First-principles data

Calculations on orthorhombic PbB₂O₄ [Pbcn] with r²SCAN yield a net magnetic moment μ of 0.0 μB per atom. With r²SCAN, we obtain for tetragonal NpZrCN [P4/nmm] a net magnetic moment μ of 0.0 μB per atom. With r²SCAN, we obtain for orthorhombic TcCoB₂ [Pnma] a net magnetic moment μ of 0.0 μB per atom. With r²SCAN, we obtain for PrPdSn [Pnma] (remark: 4f moments left out) a net magnetic moment μ of 0.0 μB per atom. Calculations on trigonal RbLi₂YSb₂ [P3̄m1] with r2SCAN+rVV10 yield a net magnetic moment μ of 0.0 μB per atom. Calculations on Dy2PtAl6Si4 [R-3m] with GGA-PBE (remark: 4f moments left out) yield a net magnetic moment μ of 0.0 μB per atom. With r²SCAN, we obtain for Be6As3P [P42/nmc] a net magnetic moment μ of 0.0 μB per atom. Calculations on Rh3Tl4Pb2 [I4/mcm] with r²SCAN yield a net magnetic moment μ of 0.0 μB per atom.